Crystal; Space group; Functional; me* [m_e]
LaBTeO5; Pbca; DFT-r2SCAN; 2.20
Sr3PrRhO6; R-3c; DFT-r2SCAN; 3.40
Ag2PdF8; C2/m; DFT-r2SCAN; 4.30
C14H11ClN2OS; P-1; r²SCAN+rVV10; 4.90
C14H11NO; P21; r²SCAN+rVV10; 3.80
Li6NiO4; Pmmn; r²SCAN+U; 7.90
Fr3NaCl4; Amm2; r²SCAN+rVV10; 0.41
BiMgO3; R-3; DFT-r2SCAN; 0.72
PaO(AsO4); C2/c; DFT-r2SCAN; 40.00
Mn2Ge3O8; C2/m; r²SCAN+U; 0.34
potassium Kurrol's salt (KPO3); -; DFT-r2SCAN; 0.56
C6H9BBr3P; P21/c; r²SCAN+rVV10; 4.90